Computed values

substitutional N at the O site in low-density amorphous InGaZnO4 (ρ = 5.24 g/cm³), at an O site originally bonded to Ga at 1.81 Å, Ga at 1.85 Å, Zn at 2.01 Å, Fermi level at the conduction band minimum, against ½N2 and ½O2
functional: HSE06
remark: a learned potential made the glass; not checked against measurements, and a related check on crystals missed; one site in one model; may include the glass's own relaxation
defect formation energy E^f[X^q] for q = +1: 5.87 eV

monoclinic hafnium oxide [P2_1/c], Pd at the Hf position (PdHf), net spin 2 μB at charge +2 and 1 μB at charge +1
functional: HSE06
remark: the host itself traps this carrier about as well
(2+/+) charge transition level above the VBM: 0.26 eV
(2+/+) charge transition level below the CBM: 5.46 eV

OH-terminated α-cristobalite SiO2(101) with 4.9 single Si-OH groups per nm², band of the antisymmetric deformation of CH3 bonded to N (the higher in wavenumber of 2 such; 3 modes per cell) at the reacting site after the step O-Hf(C5H5)(NMe2)2* → O-HfH(C5H5)(NMe2)* + MeN=CH2 (earlier: HfCp(NMe2)3 binds at O-H and loses NMe2 as HNMe2), 1.6 nm² cell
functional: r2SCAN+rVV10
remark: such values missed their lab check in r2SCAN+rVV10; the product may have lower forms
intensity-weighted ⟨ν̃_harm⟩: 1489 cm⁻¹
ω_harm (D in place of H): 1070 cm⁻¹

a single Cu adatom at a B step (with a triangular microfacet) of Ru(0001)
functional: RPBE
remark: the same calculation in r2SCAN+rVV10 missed its lab check on metal adatoms
E_ads at the step foot (vs. free atom, negative = bound): -3.166 eV

Si(111) with every atop Si site capped by one H atom, ordered monolayer of the alkene C20H40 (Si-H* + R-CH=CH2 → Si-CH2CH2R*, R = octadecyl)
functional: optB88-vdW on rev-vdW-DF2 geometries
remark: this kind of calculation missed its lab check
grafting density giving the lowest per-molecule energy (of 3.13, 3.91 and 5.21): 3.91 molecules/nm²

bare Mo(110), Ta atom (bonded to 5 N, and to 4 Mo of the surface) of intact adsorbed Ta(NMe2)5, coverage 0.89 per nm²
functional: PBEsol ΔSCF on r2SCAN+rVV10 geometries
remark: its lab check passed, but had no case like this; partly dissociated, with a bond stretched by over 18%; its calibration, in a metal, may not carry over; at best metastable, as a reacted form is lower; less sure for a transition metal in a compound
BE(Ta 4f7/2) relative to the Fermi edge with single-line experimental calibration: 23.55 eV

clean (101) face of TiO2 in the anatase structure, C atom (in C3H9Si; bonded to 3 H and Si; one of 3 alike) of the adsorbed product of the step SiMe3(NMe2) → SiMe3* + NMe2*, coverage 0.86 per nm²
functional: PBEsol ΔSCF on r2SCAN+rVV10 geometries
remark: its lab check passed, but had no case like this; the product may have lower forms
C 1s binding energy (referenced to the vacuum level of the adsorbate-free surface, calibrated to one measured line): 289.55 eV